Relaxed structures from a DFT study of an O vacancy near the interface of SiO2 on the polar faces of GaN

They can include metastable forms and reference structures, such as a clean host or a free molecule. Learned potentials proposed many of the starting structures, and made any amorphous part.

A reaction's end (Ga79H7N75O72Si33, charge +1), relaxed in r2SCAN:
266
Lattice="11.4786 0 0 -0.4415 11.4701 0 0.483 -0.349 25.1699" pbc="T T T"
N 2.336 8.865 0.426
N 8.488 7.228 0.491
N 4.612 11.15 0.606
N 9.41 4.21 0.691
N 6.277 4.907 0.733
N 3.247 5.753 0.715
N 0.146 6.506 0.719
N 5.439 8.038 0.68
N 1.915 0.485 0.821
N 1.036 3.49 0.841
N 10.74 9.593 0.805
N 7.739 10.383 0.829
N 10.337 1.213 0.894
N 7.224 1.95 0.887
N 4.141 2.746 0.975
Ga 4.102 9.375 1.221
Ga 8.043 5.46 1.264
Ga 1.909 7.083 1.274
Ga 10.28 7.764 1.252
Ga 7.226 8.573 1.32
Ga 1.059 10.113 1.312
Ga 6.782 0.142 1.392
Ga 3.739 0.91 1.37
Ga 9.003 2.458 1.435
Ga 2.788 4.016 1.443
Ga 11.149 4.761 1.366
Ga 5.025 6.226 1.37
Ga 0.587 1.724 1.493
Ga 5.911 3.213 1.523
Ga 9.476 10.913 1.485
N 1.923 7.068 3.248
N 10.275 7.798 3.237
N 4.116 9.339 3.216
N 6.776 0.141 3.346
N 3.699 0.909 3.337
N 11.171 4.743 3.319
N 8.085 5.516 3.251
N 5.012 6.276 3.308
N 7.215 8.557 3.271
N 1.046 10.091 3.27
N 0.607 1.696 3.412
N 8.977 2.457 3.384
N 5.896 3.211 3.435
N 2.789 3.998 3.372
N 9.441 10.866 3.407
Ga 3.241 5.793 3.948
Ga 0.143 6.544 3.904
Ga 8.531 7.281 3.936
Ga 5.44 8.07 3.921
Ga 2.373 8.837 3.93
Ga 10.765 9.562 3.946
Ga 1.931 0.396 3.97
Ga 10.312 1.188 4.026
Ga 7.218 1.921 4.013
Ga 4.111 2.7 4.002
Ga 1.022 3.491 4
Ga 9.398 4.258 3.965
Ga 6.342 5.018 3.981
Ga 7.662 10.334 3.973
Ga 4.569 11.097 3.965
N 1.916 0.394 5.923
N 7.204 1.927 5.949
N 4.106 2.706 5.95
N 1.02 3.474 5.933
N 9.393 4.254 5.915
N 6.33 5.016 5.928
N 3.253 5.782 5.893
N 0.151 6.539 5.875
N 8.528 7.289 5.899
N 5.45 8.066 5.893
N 2.373 8.843 5.891
N 10.77 9.573 5.9
N 7.663 10.335 5.927
N 4.571 11.101 5.926
N 10.312 1.175 5.973
Ga 2.78 4.011 6.545
Ga 11.168 4.749 6.527
Ga 1.929 7.054 6.509
Ga 10.293 7.805 6.538
Ga 6.782 0.139 6.572
Ga 3.677 0.905 6.552
Ga 0.616 1.683 6.575
Ga 8.967 2.461 6.55
Ga 5.887 3.227 6.556
Ga 8.08 5.521 6.595
Ga 5.011 6.287 6.569
Ga 7.212 8.559 6.573
Ga 4.134 9.321 6.577
Ga 1.039 10.09 6.577
Ga 9.439 10.833 6.557
N 1.951 7.057 8.44
N 6.791 0.14 8.527
N 3.669 0.908 8.505
N 0.632 1.676 8.545
N 8.952 2.451 8.484
N 5.875 3.229 8.503
N 2.756 4.025 8.483
N 11.158 4.731 8.471
N 5.018 6.282 8.532
N 10.283 7.808 8.492
N 7.221 8.563 8.54
N 9.457 10.821 8.511
N 8.062 5.511 8.562
N 4.146 9.317 8.554
N 1.039 10.093 8.557
Ga 0.179 6.535 9.005
Ga 10.291 1.173 9.052
Ga 7.19 1.945 9.141
Ga 4.077 2.735 9.055
Ga 1.011 3.493 9.148
Ga 9.397 4.22 9.142
Ga 4.571 11.134 9.123
Ga 1.942 0.388 9.216
Ga 6.29 4.989 9.231
Ga 3.244 5.786 9.171
Ga 8.534 7.29 9.202
Ga 5.485 8.033 9.212
Ga 2.356 8.803 9.166
Ga 10.768 9.549 9.22
Ga 7.695 10.343 9.184
N 4.011 2.764 10.94
N 0.24 6.532 10.874
N 10.283 1.18 10.953
N 7.151 1.946 11.093
N 9.38 4.193 11.089
N 3.257 5.782 11.095
N 2.388 8.813 11.13
N 7.754 10.367 11.133
N 4.551 11.156 11.096
N 0.947 3.482 11.165
N 6.238 4.954 11.242
N 8.526 7.271 11.184
N 5.504 8.052 11.24
N 10.808 9.484 11.24
N 1.956 0.399 11.319
Ga 4.154 9.35 11.493
Ga 0.524 1.648 11.555
Ga 11.123 4.858 11.604
Ga 6.811 0.152 11.721
Ga 3.778 1.052 11.736
Ga 8.945 2.403 11.71
Ga 5.747 3.12 11.708
Ga 10.364 7.607 11.67
Ga 9.545 10.883 11.737
Ga 2.759 4.021 11.776
Ga 8.034 5.448 11.762
Ga 1.915 7 11.792
Ga 7.288 8.618 11.905
Ga 4.945 6.265 11.954
Ga 1.082 10.022 11.97
O 10.632 6.032 13.073
O 4.888 2.025 13.196
O 10.763 0.072 13.319
H 2.738 3.936 13.3
H 1.694 6.865 13.294
O 6.094 11.2 13.435
O 8.859 1.909 13.454
O 8.158 5.306 13.56
O 7.406 8.912 13.712
O 1.329 9.644 13.738
O 4.842 6.283 13.793
Si 9.586 5.556 14.234
Si 9.704 0.832 14.313
Si 6.97 10.299 14.442
Si 4.925 2.38 14.799
O 3.233 8.048 14.821
O 6.014 3.595 14.92
O 10.097 4.206 14.94
O 8.295 11.14 14.928
Si 2.307 9.366 14.971
O 3.349 10.62 15.04
Si 3.944 6.621 15.087
O 3.467 2.868 15.306
O 2.795 5.464 15.294
O 9.588 6.784 15.298
O 10.522 1.633 15.477
O 5.364 1.133 15.721
O 0.941 3.472 15.663
O 5.936 10.125 15.703
Si 10.849 3.161 15.908
Si 2.456 3.991 15.874
Si 4.617 11.027 15.97
O 7.31 5.8 16.067
Si 6.724 4.269 16.205
Si 8.465 6.905 16.434
O 1.533 9.172 16.4
O 4.74 6.746 16.551
O 7.859 3.262 16.742
O 8.104 8.477 16.674
O 10.508 9.602 16.91
O 5.571 4.408 17.358
O 10.331 3.355 17.456
O 2.619 4.097 17.468
Si 8.985 9.566 17.504
O 4.143 10.792 17.502
Si 0.489 9.342 17.601
O 8.146 10.938 17.687
Si 5.231 5.912 17.87
O 9.079 6.46 17.873
Si 8.814 3.193 18.056
O 0.904 10.641 18.514
O 6.551 6.399 18.732
O 8.604 1.8 18.831
Si 2.644 4.869 18.85
O 3.965 5.864 18.931
Si 4.857 -0.084 18.971
Si 8.01 0.311 18.965
O 1.387 5.923 18.985
O 9.321 9.141 19.044
O 6.412 0.304 19.063
O 8.346 4.351 19.107
Si 8.109 5.956 19.076
O 4.01 1.283 19.185
Si 0.822 7.426 19.293
H 3.12 7.387 19.719
O 2.717 3.676 19.93
Si 1.153 -0.227 20.023
O 2.408 8.024 19.974
O 3.982 10.183 20.02
Si 3.109 2.128 20.25
O 1.713 1.264 20.282
O 8.081 11.063 20.333
O 8.611 6.634 20.449
Si 9.376 10.112 20.356
O 10.634 11.13 20.395
O 11.23 7.283 20.514
Si 2.897 9.422 20.925
O 1.514 10.217 20.995
Si 9.769 7.412 21.273
O 9.473 8.989 21.495
O 3.993 2.243 21.591
O 3.254 8.784 22.345
O 5.266 0.051 22.369
Si 4.833 1.543 22.783
O 9.7 6.791 22.788
O 5.694 8.993 23.41
O 6.097 2.271 23.497
O 4.945 4.489 23.498
O 11.09 4.628 23.525
O 2.355 5.078 23.54
O 1.151 7.685 23.506
O 9.813 2.26 23.598
O 8.402 4.462 23.624
O 6.991 6.589 23.626
O 1.126 1.137 23.678
O 7.798 -0.238 23.767
O 4.296 6.93 23.802
O 8.32 8.647 23.816
Si 2.371 8.685 23.766
O 1.893 10.246 23.783
Ga 5.605 10.741 23.795
O 9.92 10.666 23.802
O 3.679 1.213 23.933
Ga 0.793 5.926 23.941
Si 8.555 7.06 23.921
Si 9.826 3.797 24.039
Ga 6.638 4.03 23.954
Ga 10.866 0.907 24.098
Si 3.802 5.397 24.094
Si 5.76 7.587 24.085
Si 2.368 0.322 24.238
Si 8.455 10.183 24.228
H 7.681 1.569 25.031
H 1.534 3.098 24.987
H 11.157 9.354 24.958
H 4.675 2.414 25.129

A reaction's end (Ga79H7N75O72Si33, charge +1), relaxed in r2SCAN:
266
Lattice="11.4786 0 0 -0.4415 11.4701 0 0.483 -0.349 25.1699" pbc="T T T"
N 2.3 8.847 0.429
N 8.453 7.212 0.508
N 4.586 11.124 0.606
N 9.38 4.191 0.693
N 6.247 4.887 0.742
N 3.219 5.735 0.715
N 0.117 6.487 0.721
N 5.405 8.018 0.685
N 1.882 0.465 0.835
N 1.006 3.472 0.845
N 10.706 9.571 0.816
N 7.713 10.363 0.836
N 10.308 1.194 0.899
N 7.194 1.932 0.894
N 4.107 2.728 0.97
Ga 4.068 9.355 1.224
Ga 8.012 5.438 1.271
Ga 1.881 7.065 1.275
Ga 10.25 7.744 1.259
Ga 7.191 8.558 1.331
Ga 1.026 10.093 1.316
Ga 6.753 0.123 1.393
Ga 3.71 0.89 1.359
Ga 8.973 2.44 1.437
Ga 2.758 3.999 1.442
Ga 11.119 4.743 1.369
Ga 4.994 6.207 1.374
Ga 0.558 1.707 1.5
Ga 5.877 3.192 1.527
Ga 9.449 10.895 1.493
N 10.247 7.78 3.243
N 4.087 9.322 3.219
N 6.747 0.124 3.347
N 3.672 0.893 3.333
N 11.143 4.727 3.321
N 8.056 5.499 3.256
N 4.983 6.26 3.312
N 1.895 7.05 3.251
N 7.185 8.541 3.279
N 1.017 10.073 3.276
N 0.578 1.68 3.418
N 8.948 2.441 3.387
N 5.865 3.195 3.439
N 2.761 3.981 3.371
N 9.413 10.849 3.414
Ga 0.116 6.526 3.907
Ga 8.503 7.265 3.938
Ga 5.409 8.053 3.925
Ga 2.344 8.82 3.932
Ga 10.738 9.545 3.948
Ga 1.906 0.379 3.968
Ga 10.284 1.173 4.027
Ga 7.188 1.905 4.013
Ga 4.08 2.683 4.005
Ga 0.995 3.476 4
Ga 9.371 4.243 3.966
Ga 6.312 5.001 3.983
Ga 3.212 5.774 3.951
Ga 7.632 10.319 3.974
Ga 4.539 11.083 3.964
N 1.892 0.379 5.922
N 7.173 1.914 5.948
N 0.994 3.461 5.931
N 9.369 4.244 5.916
N 6.303 5.002 5.929
N 3.226 5.763 5.896
N 0.125 6.522 5.879
N 8.503 7.276 5.901
N 5.423 8.05 5.897
N 2.348 8.828 5.894
N 10.745 9.557 5.901
N 7.634 10.322 5.928
N 4.543 11.088 5.928
N 10.284 1.162 5.973
N 4.075 2.692 5.954
Ga 8.938 2.451 6.542
Ga 11.145 4.731 6.533
Ga 1.905 7.038 6.507
Ga 10.268 7.79 6.538
Ga 9.413 10.818 6.55
Ga 6.754 0.127 6.57
Ga 3.649 0.892 6.558
Ga 0.592 1.67 6.569
Ga 5.857 3.215 6.556
Ga 2.749 3.994 6.556
Ga 8.053 5.508 6.592
Ga 4.982 6.271 6.572
Ga 7.186 8.546 6.57
Ga 4.109 9.309 6.576
Ga 1.013 10.079 6.577
N 1.93 7.043 8.437
N 6.766 0.132 8.529
N 3.642 0.896 8.512
N 0.607 1.662 8.53
N 8.923 2.448 8.472
N 5.845 3.221 8.505
N 2.72 4.007 8.497
N 11.14 4.711 8.479
N 4.99 6.267 8.537
N 10.263 7.794 8.494
N 7.199 8.552 8.537
N 9.434 10.807 8.502
N 8.035 5.503 8.559
N 4.126 9.309 8.555
N 1.016 10.086 8.557
Ga 10.268 1.168 9.023
Ga 0.161 6.517 9
Ga 7.166 1.941 9.133
Ga 4.05 2.724 9.062
Ga 9.373 4.215 9.134
Ga 4.547 11.127 9.125
Ga 1.907 0.388 9.228
Ga 0.979 3.457 9.181
Ga 6.267 4.978 9.234
Ga 3.215 5.768 9.175
Ga 8.512 7.279 9.198
Ga 5.463 8.021 9.203
Ga 2.333 8.791 9.151
Ga 10.747 9.539 9.209
Ga 7.674 10.335 9.172
N 10.237 1.179 10.906
N 3.988 2.756 10.949
N 0.228 6.518 10.868
N 7.128 1.949 11.085
N 9.358 4.2 11.079
N 3.229 5.762 11.102
N 2.372 8.799 11.111
N 7.74 10.361 11.124
N 4.537 11.147 11.112
N 0.906 3.43 11.21
N 6.221 4.949 11.25
N 8.512 7.265 11.18
N 5.491 8.045 11.23
N 1.929 0.397 11.303
N 10.794 9.482 11.255
Ga 4.135 9.335 11.472
Ga 11.109 4.839 11.601
Ga 6.8 0.154 11.704
Ga 3.748 1.042 11.731
Ga 0.442 1.578 11.69
Ga 8.922 2.41 11.674
Ga 5.723 3.115 11.716
Ga 10.352 7.594 11.663
Ga 9.538 10.9 11.685
Ga 2.722 3.997 11.793
Ga 8.019 5.446 11.77
Ga 1.896 6.991 11.787
Ga 4.921 6.26 11.942
Ga 7.276 8.612 11.89
Ga 1.09 10.026 11.936
O 10.642 6.038 13.062
O 10.935 0.291 13.208
O 4.888 2.043 13.208
H 2.732 3.936 13.32
H 1.687 6.925 13.298
O 6.638 -0.168 13.45
O 8.928 1.983 13.443
O 8.177 5.33 13.569
O 7.413 8.935 13.692
O 1.425 9.752 13.712
O 4.821 6.351 13.776
Si 9.608 5.582 14.236
Si 9.809 0.916 14.261
Si 7.066 10.351 14.407
Si 4.972 2.421 14.803
O 8.477 11.123 14.795
O 6.071 3.634 14.877
O 3.196 8.073 14.896
Si 2.401 9.468 14.936
O 10.126 4.246 14.964
O 3.512 10.653 14.995
Si 3.962 6.658 15.099
O 3.525 2.906 15.347
O 2.834 5.491 15.335
O 9.645 6.828 15.285
O 10.581 1.67 15.476
O 5.444 1.196 15.74
O 0.984 3.5 15.652
O 6.085 10.218 15.713
Si 10.895 3.202 15.917
Si 2.495 4.017 15.908
Si 4.739 11.083 15.978
O 7.394 5.827 16.056
Si 6.79 4.299 16.167
Si 8.536 6.937 16.439
O 1.577 9.455 16.365
O 4.818 6.792 16.514
O 7.91 3.277 16.714
O 8.196 8.519 16.671
O 10.498 9.87 16.801
O 5.63 4.44 17.303
Si 0.477 9.726 17.449
O 10.373 3.365 17.465
O 2.593 4.104 17.506
Si 9.005 9.664 17.481
O 4.232 10.822 17.494
O 8.101 10.979 17.68
Si 5.289 5.943 17.83
O 9.145 6.496 17.878
Si 8.846 3.21 18.043
H 0.487 8.219 18.346
O 0.887 10.769 18.584
O 6.612 6.438 18.675
O 8.626 1.825 18.832
Si 2.765 4.875 18.885
O 4.058 5.85 18.878
Si 4.884 -0.125 19.009
Si 8.013 0.345 18.987
O 9.491 9.254 18.987
O 6.423 0.341 19.131
O 8.377 4.373 19.083
O 1.461 5.851 19.15
Si 8.142 5.976 19.052
O 3.974 1.2 19.249
Si 1.005 7.286 19.668
O 2.899 3.706 19.966
O 4.044 10.102 20.002
Si 1.189 -0.083 20.12
O 2.228 8.188 20.108
O 1.638 1.455 20.254
Si 3.133 2.14 20.281
O 8.138 11.072 20.319
O 8.589 6.645 20.445
Si 9.442 10.138 20.366
O 10.694 11.148 20.526
O 11.199 7.188 20.609
Si 2.896 9.449 20.94
O 1.709 10.537 21.081
Si 9.726 7.386 21.313
O 9.47 8.973 21.464
O 3.972 2.203 21.647
O 5.308 0.027 22.346
O 3.235 8.871 22.407
Si 4.828 1.485 22.806
O 9.652 6.764 22.814
O 5.701 8.962 23.405
O 4.924 4.472 23.498
O 11.055 4.61 23.522
O 2.33 5.035 23.548
O 1.136 7.636 23.478
O 6.059 2.237 23.551
O 9.789 2.236 23.6
O 8.367 4.425 23.623
O 6.964 6.566 23.646
O 1.111 1.153 23.695
O 7.781 -0.252 23.78
O 4.264 6.91 23.798
O 8.311 8.635 23.814
Si 2.314 8.678 23.771
O 1.714 10.196 23.841
Ga 5.593 10.704 23.794
O 9.903 10.651 23.805
O 3.68 1.084 23.943
Ga 0.772 5.891 23.947
Si 8.517 7.049 23.948
Si 9.794 3.774 24.04
Ga 6.608 4.004 23.967
Ga 10.848 0.891 24.103
Si 3.777 5.375 24.092
Si 5.725 7.561 24.088
Si 2.318 0.279 24.248
Si 8.438 10.169 24.237
H 7.646 1.551 25.037
H 1.502 3.074 24.991
H 11.13 9.34 24.969
H 4.66 2.401 25.125

A reaction's end (Ga79H7N75O72Si33, charge +1), relaxed in r2SCAN:
266
Lattice="11.4786 0 0 -0.4415 11.4701 0 0.483 -0.349 25.1699" pbc="T T T"
N 2.321 8.849 0.435
N 8.476 7.211 0.494
N 4.601 11.129 0.603
N 9.394 4.193 0.697
N 6.262 4.891 0.742
N 3.236 5.74 0.719
N 0.133 6.49 0.722
N 5.425 8.021 0.683
N 1.901 0.474 0.836
N 1.02 3.477 0.849
N 10.723 9.575 0.819
N 7.728 10.367 0.838
N 10.323 1.198 0.903
N 7.208 1.934 0.895
N 4.122 2.73 0.968
Ga 4.087 9.357 1.22
Ga 8.028 5.444 1.265
Ga 1.895 7.07 1.274
Ga 10.266 7.746 1.254
Ga 7.212 8.556 1.32
Ga 1.045 10.098 1.31
Ga 6.766 0.124 1.391
Ga 3.727 0.893 1.362
Ga 8.987 2.442 1.438
Ga 2.774 4.003 1.441
Ga 11.134 4.748 1.368
Ga 5.011 6.212 1.373
Ga 0.574 1.711 1.501
Ga 5.891 3.196 1.525
Ga 9.464 10.897 1.493
N 10.259 7.781 3.244
N 4.1 9.323 3.221
N 6.758 0.125 3.349
N 3.684 0.894 3.339
N 11.154 4.728 3.324
N 8.067 5.501 3.256
N 4.994 6.261 3.315
N 1.906 7.052 3.255
N 7.198 8.541 3.276
N 1.03 10.075 3.277
N 0.59 1.681 3.421
N 8.959 2.442 3.391
N 5.876 3.196 3.44
N 2.773 3.982 3.374
N 9.425 10.85 3.417
Ga 0.127 6.528 3.908
Ga 8.514 7.266 3.937
Ga 5.422 8.055 3.924
Ga 2.356 8.822 3.932
Ga 10.75 9.545 3.948
Ga 1.917 0.379 3.97
Ga 10.295 1.173 4.028
Ga 7.198 1.905 4.013
Ga 4.091 2.684 4.006
Ga 1.006 3.477 4.001
Ga 9.382 4.245 3.966
Ga 6.324 5.002 3.982
Ga 3.223 5.776 3.952
Ga 7.644 10.318 3.972
Ga 4.551 11.082 3.966
N 1.899 0.377 5.927
N 1.002 3.458 5.936
N 9.376 4.242 5.92
N 6.31 5 5.932
N 3.233 5.763 5.901
N 0.133 6.521 5.885
N 8.51 7.275 5.904
N 5.43 8.05 5.902
N 2.355 8.828 5.899
N 10.753 9.556 5.907
N 7.642 10.321 5.931
N 4.55 11.086 5.935
N 10.292 1.16 5.979
N 7.18 1.912 5.951
N 4.083 2.69 5.959
Ga 8.945 2.449 6.543
Ga 11.152 4.729 6.534
Ga 1.912 7.039 6.512
Ga 10.275 7.789 6.541
Ga 6.762 0.124 6.573
Ga 3.655 0.889 6.561
Ga 0.6 1.668 6.572
Ga 5.865 3.213 6.558
Ga 2.756 3.993 6.556
Ga 8.059 5.507 6.593
Ga 4.989 6.27 6.572
Ga 7.194 8.545 6.573
Ga 4.114 9.307 6.581
Ga 1.02 10.076 6.581
Ga 9.419 10.816 6.554
N 1.933 7.044 8.448
N 6.77 0.127 8.535
N 3.644 0.891 8.52
N 0.611 1.657 8.538
N 8.925 2.443 8.476
N 5.85 3.217 8.511
N 2.723 4.004 8.501
N 11.144 4.707 8.483
N 4.992 6.263 8.54
N 10.265 7.79 8.501
N 7.202 8.55 8.544
N 9.435 10.801 8.512
N 8.037 5.5 8.563
N 4.124 9.306 8.569
N 1.018 10.081 8.569
Ga 10.271 1.164 9.027
Ga 0.162 6.513 9.004
Ga 7.168 1.935 9.139
Ga 4.053 2.721 9.062
Ga 9.375 4.209 9.134
Ga 4.552 11.125 9.13
Ga 1.909 0.382 9.236
Ga 0.982 3.453 9.183
Ga 6.268 4.975 9.236
Ga 3.218 5.765 9.178
Ga 8.513 7.275 9.203
Ga 5.466 8.016 9.205
Ga 2.331 8.79 9.17
Ga 10.748 9.534 9.216
Ga 7.675 10.331 9.184
N 10.237 1.173 10.911
N 0.226 6.512 10.872
N 3.986 2.749 10.95
N 7.125 1.939 11.095
N 9.356 4.191 11.08
N 3.226 5.758 11.106
N 2.366 8.803 11.15
N 7.736 10.355 11.144
N 4.54 11.145 11.119
N 0.907 3.423 11.213
N 8.507 7.257 11.19
N 5.489 8.039 11.231
N 1.927 0.383 11.331
N 6.214 4.946 11.259
N 10.79 9.473 11.271
Ga 4.14 9.334 11.47
Ga 11.108 4.829 11.601
Ga 6.796 0.148 11.73
Ga 3.746 1.038 11.735
Ga 0.441 1.573 11.699
Ga 8.92 2.402 11.679
Ga 5.721 3.11 11.714
Ga 10.347 7.582 11.671
Ga 9.535 10.895 11.691
Ga 2.722 3.99 11.794
Ga 8.016 5.435 11.771
Ga 1.891 6.98 11.794
Ga 4.914 6.261 11.948
Ga 7.269 8.601 11.903
Ga 1.071 10.019 11.975
O 10.634 6.022 13.06
O 10.941 0.287 13.21
O 4.875 2.024 13.211
H 2.747 3.924 13.32
H 1.675 6.908 13.304
O 8.906 1.945 13.442
O 6.169 11.266 13.476
O 8.174 5.288 13.568
O 7.366 8.897 13.716
O 4.778 6.41 13.782
O 1.321 9.719 13.799
Si 9.605 5.549 14.233
Si 9.802 0.892 14.261
Si 7.056 10.321 14.426
Si 4.942 2.42 14.8
O 8.482 11.079 14.77
O 6.024 3.644 14.868
O 10.138 4.212 14.945
Si 2.385 9.445 14.934
O 3.529 10.594 14.926
O 3.075 8.015 14.985
Si 3.92 6.625 15.121
O 2.814 5.438 15.307
O 9.634 6.791 15.28
O 3.493 2.866 15.357
O 10.554 1.641 15.486
O 5.416 1.186 15.737
O 0.969 3.454 15.682
O 6.08 10.223 15.759
Si 10.877 3.172 15.926
Si 2.473 3.984 15.93
Si 4.721 11.078 15.942
O 7.345 5.853 16.028
Si 6.758 4.321 16.148
Si 8.521 6.923 16.427
O 4.767 6.773 16.534
O 1.782 9.615 16.586
O 7.897 3.309 16.669
O 8.22 8.511 16.664
O 10.663 9.593 16.82
H 2.54 10.086 17.065
O 5.612 4.435 17.299
Si 9.133 9.604 17.445
O 4.027 10.811 17.423
O 10.34 3.347 17.464
O 2.598 4.117 17.515
O 8.281 10.971 17.592
Si 0.487 9.34 17.786
Si 5.261 5.926 17.854
O 9.12 6.459 17.86
Si 8.803 3.206 18.018
O 6.595 6.429 18.674
O 0.854 10.665 18.671
O 8.531 1.806 18.759
O 6.423 0.174 18.864
Si 8.028 0.284 18.855
Si 2.702 4.924 18.891
O 4.047 5.835 18.912
Si 4.843 -0.128 18.956
O 1.437 5.954 19.041
O 9.556 9.263 18.989
O 8.338 4.352 19.076
Si 8.126 5.961 19.051
O 4.034 1.254 19.219
Si 0.947 7.457 19.441
O 2.821 3.724 19.961
O 3.993 10.137 19.971
O 2.229 8.199 20.092
Si 1.172 -0.113 20.163
O 1.667 1.42 20.224
O 8.102 11.055 20.228
Si 3.131 2.163 20.255
O 8.593 6.637 20.43
Si 9.429 10.154 20.363
O 11.193 7.277 20.506
O 10.665 11.177 20.584
Si 2.866 9.439 20.936
O 1.694 10.536 21.154
Si 9.751 7.407 21.26
O 9.407 8.983 21.452
O 3.983 2.218 21.619
O 5.33 0.043 22.329
O 3.254 8.874 22.402
Si 4.837 1.5 22.785
O 9.678 6.784 22.775
O 5.718 8.972 23.409
O 6.07 2.25 23.533
O 4.938 4.48 23.5
O 11.069 4.616 23.53
O 1.15 7.647 23.493
O 9.802 2.241 23.604
O 8.385 4.436 23.626
O 2.344 5.038 23.558
O 6.985 6.572 23.634
O 1.125 1.155 23.697
O 7.798 -0.247 23.78
O 4.282 6.918 23.801
O 8.328 8.636 23.823
Si 2.338 8.68 23.767
Ga 5.606 10.717 23.781
O 9.919 10.654 23.811
O 3.694 1.095 23.926
Ga 0.786 5.901 23.939
Si 8.546 7.049 23.92
O 1.742 10.198 23.859
Si 9.81 3.779 24.043
Ga 6.623 4.013 23.961
Ga 10.862 0.894 24.103
Si 3.792 5.384 24.093
Si 5.748 7.566 24.083
Si 2.337 0.285 24.246
Si 8.453 10.171 24.237
H 7.663 1.553 25.039
H 1.517 3.079 24.995
H 11.147 9.343 24.972
H 4.671 2.401 25.123
